First-principles data

- LaYRu [P21/c, monoclinic]: r²SCAN interband ε2 (3 eV) 15, interband ε2 (5 eV) 6.8
- Sc2Ni6Al [P-3m1, trigonal]: r²SCAN interband ε2 (3 eV) 11, interband ε2 (5 eV) 6.4
- Zr2TiAuN [P4/mmm, tetragonal]: r²SCAN interband ε2 (0.5 eV) 24, interband ε2 (0.75 eV) 29, interband ε2 (1 eV) 27, interband ε2 (1.25 eV) 26, interband ε2 (1.5 eV) 29, interband ε2 (2 eV) 21
- NbV2W [Fm-3m, cubic]: r²SCAN interband ε2 (0.5 eV) 34, interband ε2 (0.75 eV) 13, interband ε2 (1 eV) 11, interband ε2 (1.25 eV) 17, interband ε2 (1.5 eV) 17, interband ε2 (2 eV) 26
- Ta4W3Al [Pmmm, orthorhombic]: r²SCAN interband ε2 (0.5 eV) 57, interband ε2 (0.75 eV) 41, interband ε2 (1 eV) 33, interband ε2 (1.25 eV) 34, interband ε2 (1.5 eV) 38, interband ε2 (2 eV) 32
- Ta4NbRh [Cmmm, orthorhombic]: r²SCAN interband ε2 (3 eV) 19, interband ε2 (5 eV) 12
- ScPtGe [P63mc]: r²SCAN interband ε2 (3 eV) 14, interband ε2 (5 eV) 9.7
- Ca4In2Al [R-3m]: r²SCAN interband ε2 (3 eV) 6.8, interband ε2 (5 eV) 3.5
- Ca2PdIn6 [P-3m1, trigonal]: r²SCAN interband ε2 (3 eV) 12, interband ε2 (5 eV) 4.7
- LaY2Mg3Ir3 [Amm2, orthorhombic]: r²SCAN interband ε2 (0.5 eV) 48, interband ε2 (0.75 eV) 47, interband ε2 (1 eV) 44, interband ε2 (1.25 eV) 36, interband ε2 (1.5 eV) 28, interband ε2 (2 eV) 21
- L12 YPd3: r²SCAN interband ε2 (0.5 eV) 0.44, interband ε2 (0.75 eV) 0.60, interband ε2 (1 eV) 1.5, interband ε2 (1.25 eV) 15, interband ε2 (1.5 eV) 7.7, interband ε2 (2 eV) 12
- Ca2CuAuP2 [P-6m2, hexagonal]: r²SCAN interband ε2 (3 eV) 17, interband ε2 (5 eV) 7.3
- YCo2P2 [P4/nmm, tetragonal]: r²SCAN interband ε2 (3 eV) 10, interband ε2 (5 eV) 9.0
- DyAuIn [P-62m, hexagonal]: r²SCAN interband ε2 (0.5 eV) 11, interband ε2 (0.75 eV) 9.5, interband ε2 (1 eV) 32, interband ε2 (1.25 eV) 44, interband ε2 (1.5 eV) 37, interband ε2 (2 eV) 21
- Y3PdGa3Ge2 [P-62m, hexagonal]: r²SCAN interband ε2 (0.5 eV) 28, interband ε2 (0.75 eV) 26, interband ε2 (1 eV) 19, interband ε2 (1.25 eV) 24, interband ε2 (1.5 eV) 25, interband ε2 (2 eV) 22
- CuAgAu2 [Pmm2, orthorhombic]: r²SCAN interband ε2 (3 eV) 6.9, interband ε2 (5 eV) 4.3
- LaMnRuC2 [I-4m2, tetragonal]: r²SCAN interband ε2 (3 eV) 12, interband ε2 (5 eV) 9.2
- SrPd5Sn2 [Immm]: r²SCAN interband ε2 (0.5 eV) 81, interband ε2 (0.75 eV) 41, interband ε2 (1 eV) 31, interband ε2 (1.25 eV) 25, interband ε2 (1.5 eV) 23, interband ε2 (2 eV) 17
- CaCuAl [Pbcm]: r²SCAN interband ε2 (3 eV) 6.5, interband ε2 (5 eV) 5.2
- LaPt2Si [Cmcm]: r²SCAN interband ε2 (0.5 eV) 59, interband ε2 (0.75 eV) 35, interband ε2 (1 eV) 22, interband ε2 (1.25 eV) 17, interband ε2 (1.5 eV) 12, interband ε2 (2 eV) 13
- VFeNi2 [P4/mmm, tetragonal]: r²SCAN interband ε2 (3 eV) 23, interband ε2 (5 eV) 7.1
- Ca3CuAl4 [Pmmn, orthorhombic]: r²SCAN interband ε2 (0.5 eV) 24, interband ε2 (0.75 eV) 25, interband ε2 (1 eV) 34, interband ε2 (1.25 eV) 31, interband ε2 (1.5 eV) 25, interband ε2 (2 eV) 18
- ZrPdZn2 [F-43m, cubic]: r²SCAN interband ε2 (3 eV) 11, interband ε2 (5 eV) 15
- Sr2Pd12Si7 [P-6, hexagonal]: r²SCAN interband ε2 (0.5 eV) 81, interband ε2 (0.75 eV) 56, interband ε2 (1 eV) 46, interband ε2 (1.25 eV) 31, interband ε2 (1.5 eV) 22, interband ε2 (2 eV) 16
- ScPt9Sn2 [P4/mmm, tetragonal]: r²SCAN interband ε2 (0.5 eV) 18, interband ε2 (0.75 eV) 24, interband ε2 (1 eV) 29, interband ε2 (1.25 eV) 43, interband ε2 (1.5 eV) 34, interband ε2 (2 eV) 37
- Ir4SnBi12 [Im-3]: r2SCAN+rVV10 interband ε2 (0.5 eV) 33, interband ε2 (0.75 eV) 30, interband ε2 (1 eV) 31, interband ε2 (1.25 eV) 32, interband ε2 (1.5 eV) 39, interband ε2 (2 eV) 30
- Sr3Ni3Ga4 [R3m, rhombohedral]: r²SCAN interband ε2 (3 eV) 8.8, interband ε2 (5 eV) 4.8
- LaRh3GaB [Cmcm, orthorhombic]: r²SCAN interband ε2 (3 eV) 13, interband ε2 (5 eV) 6.7
- Ba4PAt3 [Cmmm, orthorhombic]: r2SCAN+rVV10 interband ε2 (3 eV) 2.7, interband ε2 (5 eV) 4.3
- InSn2Se3 [I4/mmm, tetragonal]: r2SCAN+rVV10 interband ε2 (0.5 eV) 6.2, interband ε2 (0.75 eV) 13, interband ε2 (1 eV) 28, interband ε2 (1.25 eV) 24, interband ε2 (1.5 eV) 24, interband ε2 (2 eV) 26
- TiIrZn [P-3m1, trigonal]: r²SCAN interband ε2 (3 eV) 18, interband ε2 (5 eV) 13
- Ga2Sn [Fd-3m, cubic]: r²SCAN interband ε2 (0.5 eV) 217, interband ε2 (0.75 eV) 159, interband ε2 (1 eV) 88, interband ε2 (1.25 eV) 56, interband ε2 (1.5 eV) 35, interband ε2 (2 eV) 15